DFT results

At the LAK on r²SCAN geometries level, an H atom (neighbours Zn at 1.68 Å (which has 4 O), In at 2.02 Å (4 O); nearest O at 2.69 and 2.78 Å) at an O vacancy holding one H (charge 0; as H on metal; the missing O was bonded to 1 In, 1 Ga and 1 Zn; nearest metals Ga at 1.8 Å, Zn at 2.2 Å, In at 2.5 Å, Zn at 3.2 Å and Ga at 3.2 Å) in amorphous mixed oxide of indium, gallium and zinc in the atomic proportions 1:2:1 (remark: not checked against measurements; a learned potential made the glass; this form is never the stable one in HSE06) shows an isotropic hyperfine constant A_iso of ¹H of 44.3 MHz, a smallest-magnitude principal value of the ¹H hyperfine tensor of 39.4 MHz, a second-strongest principal hyperfine coupling to the hydrogen-1 nucleus of 40.1 MHz and a largest-magnitude principal value of the ¹H hyperfine tensor of 53.5 MHz.